First-principles data

When PrNi2Cu4Tl6 (Cmm2) is calculated with PBE, the cell parameter a is 5.602 angstrom, the lattice constant b is 9.644 angstrom and the lattice parameter c is 9.335 angstrom. We ran PBEsol on HfTi2N3 (C2/m, No. 12) ((001) plane strained biaxially by +3%, remaining dimensions unchanged) and found that its theoretical VBM–CBM gap is 0.00 eV.